According to r2SCAN+U, KMnSn<sub>3</sub>O<sub>8</sub> (space group Cm, #8) has an average partial charge on potassium by Bader partitioning of 0.89 e, an average partial charge on manganese by Bader partitioning of 1.86 e, an average partial charge on tin by Bader partitioning of 2.55 e and an average partial charge on oxygen by Bader partitioning of -1.30 e.

According to r2SCAN+rVV10, Fr<sub>2</sub>TaBr<sub>6</sub> (space group Fm-3m, #225) has an average partial charge on francium by Bader partitioning of 0.86 e, an average partial charge on tantalum by Bader partitioning of 2.06 e and an average partial charge on bromine by Bader partitioning of -0.63 e.